Simulation summary

| crystal | system | functional | ∠(C–Ru–Cl)_max [degrees] | Cl–Ru–Cl valence angle [degrees] |
|---|---|---|---|---|
| gaseous RuCl2(CO)4⁺ | doublet, cation of: tetracarbonyldichlororuthenium | ωB97X-D3(BJ) | 166 | 65 |